r²SCAN run on CsTiO6I (P312) finished: electron effective mass = 0.87 m0
SCAN+rVV10 run on La3AsO6 (R-3) finished: electron effective mass = 1.65 m0
DFT-LDA run on Hg3As2Cl2 (P-1) (remark: doubtful) finished: electron effective mass = 0.16 m0
r²SCAN run on BaCaPF (P4/nmm) finished: electron effective mass = 1.08 m0